Simulation summary

Compound & Symmetry & System & Theory & Result & measured \\
\hline
Li2N2S3O3 & C2 & -1% uniaxial deformation along [100] & DFT (LDA) & energy relative to the unstrained cell 0.251 meV/atom; uniaxial stress, positive in tension -0.660 GPa & - \\
Ga2PAs & P-4m2 & with the lattice vectors of In2PAs & PET-OMAD-S (machine-learned potential) & elastic constant C44 35.73 GPa; Poisson's ratio (Hill average) 0.021; longitudinal speed of sound in a polycrystal 4.140 km/s; transverse speed of sound in a polycrystal 2.895 km/s; elastic Debye temperature 312.9 K & - \\
zinc germanium nitride & R3m & +1% uniaxial deformation along [0001] & DFT-PBEsol & lattice constant a 3.177 Å; lattice constant c 15.91 Å; density 5.946 g/cm³; mean distance to the nearest neighbour 1.875 Å; longest distance from N to its first shell of neighbours 2.099 Å; mean transverse strain -0.200 % & - \\
rock-salt NaF & Fm-3m & +1.5% shear strain between [001] and [110] & GLLB-SC & calculated smallest direct gap 12.00 eV & unstrained NaF (Fm-3m): band gap 11.5 eV (approximate) \\